Relaxed structures from a DFT study of Bi at the Σ9 (111)/(-1-15)[1-10] asymmetric tilt grain boundary in fcc Cu

They can include metastable forms and reference structures, such as a clean host or a free molecule. Learned potentials proposed many of the starting structures, and made any amorphous part.

A slab (1 Bi and 215 Cu atoms), relaxed in r2SCAN with the first 36 atoms held:
216
Lattice="7.5851 0 0 0 13.1378 0 0 0 36.36" pbc="T T F"
Cu 0.634 2.524 16.839
Cu 3.162 2.524 16.839
Cu 5.69 2.524 16.839
Cu 1.898 9.424 17.022
Cu 4.426 9.424 17.022
Cu 6.955 9.424 17.022
Cu 0.634 4.901 17.358
Cu 3.162 4.901 17.358
Cu 5.69 4.901 17.358
Cu 0.634 11.555 17.568
Cu 3.162 11.555 17.568
Cu 5.69 11.555 17.568
Cu 1.898 0.599 17.704
Cu 4.426 0.599 17.704
Cu 6.955 0.599 17.704
Cu 0.634 7.413 17.713
Cu 3.162 7.413 17.713
Cu 5.69 7.413 17.713
Cu 1.898 3.541 19.184
Cu 4.426 3.541 19.184
Cu 6.955 3.541 19.184
Cu 0.634 10.026 19.457
Cu 3.162 10.026 19.457
Cu 5.69 10.026 19.457
Cu 0.634 1.389 19.61
Cu 3.162 1.389 19.61
Cu 5.69 1.389 19.61
Cu 0.634 5.734 19.612
Cu 3.162 5.734 19.612
Cu 5.69 5.734 19.612
Cu 1.898 12.249 19.642
Cu 4.426 12.249 19.642
Cu 6.955 12.249 19.642
Cu 1.898 7.91 19.709
Cu 4.426 7.91 19.709
Cu 6.955 7.91 19.709
Bi 0.648 5.598 5.819
Cu 3.229 5.737 6.518
Cu 5.654 5.737 6.518
Cu 1.917 11.902 6.499
Cu 4.444 11.905 6.504
Cu 6.972 11.902 6.5
Cu 1.909 7.978 6.791
Cu 4.434 7.952 6.812
Cu 6.957 7.981 6.788
Cu 1.917 1.241 7.054
Cu 6.977 1.24 7.053
Cu 4.447 1.256 7.058
Cu 1.921 3.745 7.611
Cu 6.97 3.745 7.61
Cu 4.446 3.772 7.627
Cu 0.651 10.069 7.585
Cu 3.179 10.059 7.579
Cu 5.71 10.059 7.579
Cu 0.652 12.697 8.405
Cu 3.18 12.703 8.404
Cu 5.709 12.701 8.403
Cu 1.886 6.16 8.499
Cu 4.442 6.17 8.544
Cu 7.001 6.161 8.497
Cu 0.652 2.041 9.026
Cu 3.177 2.052 9.021
Cu 5.713 2.052 9.021
Cu 1.919 8.553 9.147
Cu 6.976 8.552 9.146
Cu 4.447 8.558 9.151
Cu 1.915 10.963 9.697
Cu 4.442 10.967 9.695
Cu 6.969 10.963 9.698
Cu 0.649 4.421 9.762
Cu 3.172 4.425 9.769
Cu 5.712 4.426 9.767
Cu 1.914 0.303 10.437
Cu 4.443 0.314 10.432
Cu 6.97 0.304 10.437
Cu 0.65 6.884 10.566
Cu 3.169 6.881 10.554
Cu 5.717 6.881 10.553
Cu 1.911 2.72 11.118
Cu 4.44 2.722 11.122
Cu 6.967 2.719 11.117
Cu 0.647 9.292 11.18
Cu 3.177 9.294 11.18
Cu 5.703 9.294 11.181
Cu 1.906 5.15 11.827
Cu 4.437 5.154 11.824
Cu 6.968 5.15 11.827
Cu 0.643 11.702 11.758
Cu 3.173 11.706 11.757
Cu 5.698 11.705 11.757
Cu 0.644 1.035 12.509
Cu 3.171 1.036 12.511
Cu 5.702 1.035 12.511
Cu 4.436 7.619 12.642
Cu 1.91 7.622 12.654
Cu 6.964 7.621 12.654
Cu 0.642 3.454 13.188
Cu 3.169 3.458 13.185
Cu 5.7 3.459 13.185
Cu 1.906 10.009 13.231
Cu 4.432 10.009 13.236
Cu 6.96 10.008 13.231
Cu 1.903 12.435 13.775
Cu 4.431 12.436 13.773
Cu 6.96 12.434 13.775
Cu 0.639 5.858 13.868
Cu 3.167 5.859 13.866
Cu 5.697 5.86 13.866
Cu 1.904 1.813 14.597
Cu 4.434 1.815 14.592
Cu 6.961 1.813 14.597
Cu 0.64 8.385 14.807
Cu 3.17 8.383 14.808
Cu 5.695 8.383 14.807
Cu 1.901 4.143 15.296
Cu 4.43 4.144 15.293
Cu 6.958 4.143 15.296
Cu 0.632 10.785 15.257
Cu 3.16 10.786 15.257
Cu 5.69 10.786 15.256
Cu 0.639 0.059 15.727
Cu 3.168 0.059 15.726
Cu 5.694 0.06 15.726
Cu 1.901 6.535 15.86
Cu 4.429 6.533 15.857
Cu 6.957 6.534 15.861
Cu 0.64 2.892 21.509
Cu 3.169 2.892 21.511
Cu 5.697 2.892 21.511
Cu 1.904 0.658 21.645
Cu 4.432 0.659 21.645
Cu 6.96 0.658 21.645
Cu 1.904 5.022 21.62
Cu 4.432 5.022 21.621
Cu 6.96 5.022 21.62
Cu 1.904 9.425 21.642
Cu 4.433 9.426 21.643
Cu 6.961 9.426 21.642
Cu 0.639 7.207 21.715
Cu 3.167 7.207 21.716
Cu 5.695 7.207 21.716
Cu 0.639 11.579 21.662
Cu 3.168 11.579 21.663
Cu 5.696 11.579 21.662
Cu 1.912 2.145 23.637
Cu 4.44 2.144 23.637
Cu 6.969 2.145 23.636
Cu 0.647 4.31 23.671
Cu 3.175 4.31 23.671
Cu 5.704 4.31 23.671
Cu 1.91 6.489 23.738
Cu 4.439 6.489 23.738
Cu 6.967 6.489 23.738
Cu 0.647 8.694 23.723
Cu 3.176 8.694 23.723
Cu 5.704 8.694 23.723
Cu 1.91 10.879 23.721
Cu 4.439 10.879 23.722
Cu 6.967 10.879 23.721
Cu 0.647 13.073 23.697
Cu 3.175 13.073 23.698
Cu 5.703 13.073 23.698
Cu 0.647 1.407 25.726
Cu 3.176 1.407 25.727
Cu 5.704 1.407 25.726
Cu 1.911 3.588 25.738
Cu 4.439 3.589 25.738
Cu 6.968 3.588 25.738
Cu 0.647 5.767 25.781
Cu 3.175 5.767 25.781
Cu 5.704 5.767 25.781
Cu 1.911 7.962 25.786
Cu 4.439 7.962 25.786
Cu 6.968 7.962 25.786
Cu 0.646 10.154 25.783
Cu 3.174 10.155 25.783
Cu 5.703 10.154 25.783
Cu 1.91 12.349 25.767
Cu 4.439 12.349 25.768
Cu 6.968 12.349 25.767
Cu 1.921 0.682 27.8
Cu 4.449 0.682 27.801
Cu 6.978 0.682 27.8
Cu 0.656 2.866 27.798
Cu 3.185 2.866 27.798
Cu 5.713 2.866 27.798
Cu 1.92 5.048 27.828
Cu 4.449 5.048 27.827
Cu 6.977 5.048 27.828
Cu 0.657 7.239 27.841
Cu 3.185 7.239 27.84
Cu 5.713 7.239 27.84
Cu 1.92 9.431 27.84
Cu 4.448 9.431 27.839
Cu 6.976 9.43 27.84
Cu 0.656 11.623 27.827
Cu 3.185 11.624 27.826
Cu 5.713 11.624 27.826
Cu 1.925 2.139 29.845
Cu 4.453 2.139 29.845
Cu 6.981 2.139 29.844
Cu 0.66 4.321 29.863
Cu 3.188 4.321 29.863
Cu 5.716 4.321 29.862
Cu 1.925 6.511 29.879
Cu 4.453 6.511 29.879
Cu 6.981 6.511 29.879
Cu 0.66 8.704 29.882
Cu 3.188 8.704 29.882
Cu 5.717 8.704 29.881
Cu 1.925 10.899 29.872
Cu 4.453 10.899 29.872
Cu 6.981 10.899 29.872
Cu 0.661 13.092 29.85
Cu 3.19 13.092 29.851
Cu 5.718 13.092 29.851

A slab (1 Bi and 216 Cu atoms), relaxed in r2SCAN with the first 36 atoms held:
217
Lattice="7.5851 0 0 0 13.1378 0 0 0 36.36" pbc="T T F"
Cu 0.634 2.524 16.839
Cu 3.162 2.524 16.839
Cu 5.69 2.524 16.839
Cu 1.898 9.424 17.022
Cu 4.426 9.424 17.022
Cu 6.955 9.424 17.022
Cu 0.634 4.901 17.358
Cu 3.162 4.901 17.358
Cu 5.69 4.901 17.358
Cu 0.634 11.555 17.568
Cu 3.162 11.555 17.568
Cu 5.69 11.555 17.568
Cu 1.898 0.599 17.704
Cu 4.426 0.599 17.704
Cu 6.955 0.599 17.704
Cu 0.634 7.413 17.713
Cu 3.162 7.413 17.713
Cu 5.69 7.413 17.713
Cu 1.898 3.541 19.184
Cu 4.426 3.541 19.184
Cu 6.955 3.541 19.184
Cu 0.634 10.026 19.457
Cu 3.162 10.026 19.457
Cu 5.69 10.026 19.457
Cu 0.634 1.389 19.61
Cu 3.162 1.389 19.61
Cu 5.69 1.389 19.61
Cu 0.634 5.734 19.612
Cu 3.162 5.734 19.612
Cu 5.69 5.734 19.612
Cu 1.898 12.249 19.642
Cu 4.426 12.249 19.642
Cu 6.955 12.249 19.642
Cu 1.898 7.91 19.709
Cu 4.426 7.91 19.709
Cu 6.955 7.91 19.709
Bi 0.658 3.089 5.41
Cu 0.651 5.679 6.484
Cu 3.182 5.717 6.515
Cu 5.706 5.718 6.516
Cu 1.918 11.884 6.503
Cu 4.447 11.895 6.51
Cu 6.975 11.885 6.502
Cu 1.903 7.913 6.805
Cu 4.439 7.916 6.797
Cu 6.978 7.913 6.806
Cu 1.937 1.253 6.977
Cu 4.448 1.254 7.047
Cu 6.96 1.255 6.977
Cu 4.445 3.763 7.635
Cu 0.653 10.042 7.571
Cu 3.185 10.037 7.567
Cu 5.709 10.034 7.564
Cu 1.974 3.777 7.654
Cu 6.916 3.777 7.651
Cu 0.653 12.714 8.391
Cu 3.174 12.717 8.393
Cu 5.718 12.717 8.393
Cu 1.909 6.171 8.543
Cu 4.444 6.152 8.532
Cu 6.979 6.171 8.542
Cu 0.652 2.037 9.021
Cu 3.182 2.031 9.032
Cu 5.707 2.032 9.031
Cu 4.447 8.549 9.15
Cu 1.92 8.555 9.153
Cu 6.974 8.555 9.153
Cu 1.915 10.961 9.679
Cu 4.442 10.967 9.677
Cu 6.97 10.962 9.681
Cu 0.649 4.421 9.776
Cu 3.176 4.418 9.784
Cu 5.708 4.418 9.783
Cu 1.911 0.303 10.424
Cu 4.442 0.295 10.44
Cu 6.971 0.303 10.424
Cu 0.65 6.891 10.58
Cu 3.184 6.883 10.572
Cu 5.702 6.884 10.572
Cu 1.909 2.715 11.115
Cu 4.438 2.713 11.129
Cu 6.968 2.715 11.115
Cu 0.648 9.299 11.179
Cu 3.177 9.296 11.179
Cu 5.704 9.297 11.179
Cu 0.643 11.704 11.748
Cu 3.167 11.703 11.75
Cu 5.703 11.703 11.749
Cu 4.436 5.149 11.837
Cu 1.906 5.152 11.838
Cu 6.967 5.152 11.838
Cu 0.642 1.03 12.508
Cu 3.168 1.032 12.508
Cu 5.702 1.032 12.508
Cu 1.913 7.623 12.654
Cu 4.437 7.626 12.662
Cu 6.963 7.621 12.653
Cu 0.641 3.452 13.185
Cu 3.166 3.454 13.186
Cu 5.701 3.454 13.186
Cu 1.904 10.012 13.232
Cu 4.433 10.017 13.229
Cu 6.962 10.01 13.233
Cu 1.901 12.432 13.774
Cu 4.431 12.434 13.771
Cu 6.959 12.431 13.774
Cu 0.64 5.859 13.875
Cu 3.168 5.857 13.874
Cu 5.697 5.859 13.873
Cu 1.903 1.811 14.595
Cu 4.433 1.811 14.592
Cu 6.961 1.811 14.596
Cu 0.641 8.383 14.805
Cu 3.169 8.387 14.809
Cu 5.696 8.388 14.807
Cu 1.9 4.142 15.296
Cu 4.43 4.141 15.29
Cu 6.959 4.142 15.296
Cu 0.633 10.785 15.259
Cu 3.162 10.785 15.258
Cu 5.689 10.785 15.257
Cu 0.638 0.059 15.726
Cu 3.166 0.058 15.725
Cu 5.694 0.058 15.726
Cu 1.901 6.536 15.863
Cu 4.429 6.535 15.863
Cu 6.956 6.535 15.863
Cu 0.641 2.892 21.51
Cu 3.169 2.892 21.511
Cu 5.697 2.892 21.511
Cu 1.904 0.659 21.645
Cu 4.432 0.659 21.644
Cu 6.96 0.659 21.645
Cu 1.903 5.022 21.62
Cu 4.431 5.022 21.62
Cu 6.96 5.022 21.62
Cu 1.904 9.426 21.642
Cu 4.433 9.426 21.641
Cu 6.961 9.426 21.642
Cu 0.639 7.206 21.715
Cu 3.167 7.206 21.716
Cu 5.695 7.206 21.716
Cu 0.64 11.579 21.663
Cu 3.168 11.579 21.662
Cu 5.697 11.579 21.662
Cu 1.912 2.145 23.637
Cu 4.441 2.144 23.637
Cu 6.969 2.145 23.637
Cu 0.647 4.311 23.67
Cu 3.176 4.311 23.671
Cu 5.704 4.311 23.67
Cu 1.91 6.489 23.738
Cu 4.439 6.489 23.739
Cu 6.968 6.489 23.738
Cu 0.648 8.694 23.722
Cu 3.176 8.694 23.721
Cu 5.704 8.694 23.721
Cu 1.911 10.879 23.722
Cu 4.44 10.879 23.72
Cu 6.968 10.879 23.722
Cu 0.647 13.074 23.697
Cu 3.176 13.074 23.698
Cu 5.704 13.074 23.697
Cu 0.648 1.407 25.727
Cu 3.176 1.408 25.726
Cu 5.705 1.407 25.726
Cu 1.911 3.589 25.738
Cu 4.44 3.589 25.737
Cu 6.968 3.589 25.737
Cu 0.647 5.767 25.781
Cu 3.175 5.768 25.781
Cu 5.705 5.768 25.781
Cu 1.913 7.963 25.785
Cu 4.441 7.963 25.786
Cu 6.969 7.963 25.785
Cu 0.647 10.155 25.782
Cu 3.176 10.155 25.782
Cu 5.704 10.155 25.783
Cu 1.911 12.35 25.767
Cu 4.44 12.349 25.767
Cu 6.968 12.35 25.767
Cu 1.922 0.683 27.8
Cu 4.45 0.683 27.799
Cu 6.979 0.682 27.8
Cu 0.656 2.867 27.798
Cu 3.185 2.867 27.798
Cu 5.713 2.867 27.798
Cu 1.921 5.049 27.828
Cu 4.449 5.049 27.827
Cu 6.978 5.049 27.828
Cu 0.657 7.24 27.84
Cu 3.186 7.24 27.84
Cu 5.714 7.24 27.84
Cu 1.921 9.431 27.839
Cu 4.449 9.431 27.839
Cu 6.978 9.431 27.839
Cu 0.657 11.624 27.826
Cu 3.185 11.624 27.826
Cu 5.714 11.624 27.826
Cu 1.925 2.139 29.845
Cu 4.454 2.139 29.845
Cu 6.982 2.139 29.845
Cu 0.662 13.092 29.85
Cu 3.19 13.092 29.85
Cu 0.661 4.322 29.863
Cu 3.189 4.322 29.863
Cu 5.717 4.322 29.862
Cu 1.926 6.511 29.879
Cu 4.454 6.512 29.879
Cu 6.982 6.512 29.878
Cu 0.661 8.705 29.881
Cu 3.189 8.705 29.881
Cu 5.718 8.705 29.881
Cu 1.925 10.899 29.871
Cu 4.454 10.899 29.871
Cu 6.982 10.899 29.871
Cu 5.719 13.092 29.85

A slab (1 Bi and 215 Cu atoms), relaxed in r2SCAN with the first 36 atoms held:
216
Lattice="7.5851 0 0 0 13.1378 0 0 0 36.36" pbc="T T F"
Cu 0.634 2.524 16.839
Cu 3.162 2.524 16.839
Cu 5.69 2.524 16.839
Cu 1.898 9.424 17.022
Cu 4.426 9.424 17.022
Cu 6.955 9.424 17.022
Cu 0.634 4.901 17.358
Cu 3.162 4.901 17.358
Cu 5.69 4.901 17.358
Cu 0.634 11.555 17.568
Cu 3.162 11.555 17.568
Cu 5.69 11.555 17.568
Cu 1.898 0.599 17.704
Cu 4.426 0.599 17.704
Cu 6.955 0.599 17.704
Cu 0.634 7.413 17.713
Cu 3.162 7.413 17.713
Cu 5.69 7.413 17.713
Cu 1.898 3.541 19.184
Cu 4.426 3.541 19.184
Cu 6.955 3.541 19.184
Cu 0.634 10.026 19.457
Cu 3.162 10.026 19.457
Cu 5.69 10.026 19.457
Cu 0.634 1.389 19.61
Cu 3.162 1.389 19.61
Cu 5.69 1.389 19.61
Cu 0.634 5.734 19.612
Cu 3.162 5.734 19.612
Cu 5.69 5.734 19.612
Cu 1.898 12.249 19.642
Cu 4.426 12.249 19.642
Cu 6.955 12.249 19.642
Cu 1.898 7.91 19.709
Cu 4.426 7.91 19.709
Cu 6.955 7.91 19.709
Cu 0.651 5.728 6.536
Cu 3.179 5.728 6.536
Cu 5.707 5.728 6.536
Cu 1.917 11.899 6.5
Cu 4.445 11.899 6.499
Cu 6.973 11.899 6.5
Cu 1.913 7.932 6.806
Cu 4.441 7.932 6.805
Cu 6.969 7.932 6.805
Cu 1.918 1.252 7.047
Cu 4.447 1.253 7.047
Cu 6.975 1.253 7.047
Cu 1.913 3.771 7.613
Cu 4.442 3.771 7.613
Cu 6.97 3.771 7.613
Cu 0.653 10.052 7.574
Cu 3.182 10.051 7.574
Cu 5.71 10.051 7.574
Cu 0.652 12.704 8.398
Cu 3.18 12.704 8.398
Cu 5.709 12.704 8.397
Cu 1.915 6.164 8.546
Cu 4.444 6.164 8.546
Cu 6.972 6.164 8.546
Cu 0.651 2.051 9.014
Cu 3.179 2.051 9.014
Cu 5.707 2.051 9.014
Cu 1.918 8.556 9.154
Cu 4.446 8.556 9.154
Cu 6.974 8.556 9.154
Cu 1.913 10.964 9.689
Cu 4.442 10.964 9.688
Cu 6.97 10.964 9.689
Cu 0.648 4.418 9.777
Cu 3.176 4.418 9.777
Cu 5.705 4.418 9.777
Cu 1.913 0.306 10.43
Cu 4.441 0.307 10.43
Cu 6.969 0.307 10.431
Cu 0.649 6.886 10.574
Cu 3.177 6.886 10.574
Cu 5.707 6.886 10.574
Cu 1.909 2.714 11.117
Cu 4.438 2.714 11.116
Cu 6.966 2.714 11.117
Cu 0.647 9.298 11.184
Cu 3.175 9.298 11.183
Cu 5.704 9.298 11.184
Cu 1.907 5.148 11.834
Cu 4.436 5.148 11.834
Cu 6.964 5.148 11.834
Cu 0.642 11.706 11.754
Cu 3.171 11.706 11.753
Cu 5.699 11.706 11.754
Cu 0.642 1.031 12.511
Cu 3.171 1.032 12.511
Cu 5.699 1.032 12.511
Cu 1.908 7.621 12.657
Cu 4.436 7.62 12.656
Cu 6.965 7.621 12.657
Cu 0.64 3.452 13.187
Cu 3.169 3.452 13.186
Cu 5.697 3.452 13.186
Cu 1.904 10.011 13.234
Cu 4.432 10.011 13.232
Cu 6.96 10.011 13.233
Cu 1.901 12.433 13.775
Cu 4.43 12.432 13.775
Cu 6.958 12.432 13.775
Cu 0.639 5.856 13.871
Cu 3.167 5.856 13.872
Cu 5.696 5.856 13.872
Cu 1.903 1.811 14.595
Cu 4.432 1.812 14.597
Cu 6.96 1.811 14.596
Cu 0.64 8.385 14.81
Cu 3.169 8.385 14.808
Cu 5.697 8.385 14.807
Cu 1.901 4.142 15.294
Cu 4.429 4.142 15.295
Cu 6.957 4.142 15.295
Cu 0.632 10.785 15.259
Cu 3.161 10.785 15.259
Cu 5.688 10.785 15.259
Cu 0.637 0.058 15.727
Cu 3.166 0.059 15.726
Cu 5.694 0.059 15.727
Cu 1.901 6.535 15.862
Cu 4.429 6.535 15.861
Cu 6.957 6.535 15.862
Cu 0.639 2.896 21.508
Cu 3.168 2.894 21.507
Cu 5.696 2.895 21.507
Cu 1.903 0.659 21.643
Cu 4.432 0.661 21.643
Cu 6.96 0.658 21.643
Cu 1.903 5.025 21.62
Cu 4.431 5.025 21.62
Cu 6.96 5.025 21.62
Cu 1.905 9.425 21.643
Cu 4.434 9.423 21.644
Cu 6.964 9.425 21.643
Cu 0.64 7.207 21.717
Cu 3.168 7.207 21.716
Cu 5.696 7.207 21.716
Cu 0.639 11.577 21.661
Cu 3.17 11.577 21.664
Cu 5.695 11.577 21.663
Cu 1.913 2.149 23.63
Cu 4.442 2.148 23.634
Cu 6.972 2.148 23.631
Cu 0.648 4.318 23.673
Cu 3.177 4.314 23.668
Cu 5.705 4.314 23.668
Cu 1.91 6.493 23.743
Cu 4.44 6.493 23.738
Cu 6.969 6.493 23.742
Cu 0.649 8.695 23.729
Cu 3.175 8.695 23.725
Cu 5.709 8.695 23.724
Cu 1.913 10.878 23.723
Cu 4.44 10.873 23.73
Cu 6.969 10.877 23.723
Cu 0.649 13.074 23.691
Cu 3.179 13.074 23.691
Cu 5.704 13.073 23.691
Cu 0.649 1.41 25.716
Cu 3.177 1.41 25.716
Cu 5.707 1.409 25.715
Cu 1.913 3.595 25.733
Cu 4.441 3.592 25.733
Cu 6.97 3.595 25.733
Cu 0.65 5.779 25.793
Cu 3.18 5.771 25.779
Cu 5.705 5.77 25.779
Cu 1.913 7.967 25.798
Cu 4.443 7.965 25.783
Cu 6.973 7.967 25.798
Cu 0.649 10.157 25.789
Cu 3.172 10.151 25.795
Cu 5.711 10.152 25.793
Cu 4.442 12.348 25.762
Cu 1.913 12.354 25.758
Cu 6.97 12.353 25.756
Cu 1.924 0.687 27.786
Cu 4.452 0.685 27.783
Cu 6.979 0.687 27.787
Cu 0.657 2.865 27.787
Cu 3.186 2.865 27.788
Cu 5.715 2.865 27.788
Cu 4.451 5.044 27.822
Cu 1.922 5.052 27.828
Cu 6.979 5.053 27.828
Cu 3.186 7.241 27.837
Cu 5.716 7.241 27.836
Cu 4.451 9.432 27.84
Cu 0.658 11.631 27.818
Cu 3.182 11.627 27.817
Cu 5.72 11.627 27.818
Cu 0.659 7.264 27.874
Cu 1.903 9.427 27.867
Cu 6.998 9.428 27.865
Cu 1.929 2.142 29.836
Cu 4.456 2.14 29.834
Cu 6.982 2.141 29.837
Cu 0.664 13.117 29.835
Cu 3.194 13.109 29.836
Cu 5.718 13.108 29.836
Cu 0.663 4.303 29.853
Cu 3.193 4.309 29.855
Cu 5.717 4.309 29.856
Cu 1.945 6.472 29.886
Cu 4.457 6.492 29.862
Cu 6.969 6.473 29.886
Cu 3.222 8.706 29.881
Cu 5.693 8.706 29.881
Cu 1.944 10.944 29.872
Cu 4.456 10.921 29.852
Cu 6.969 10.944 29.872
Bi 0.666 8.709 30.877
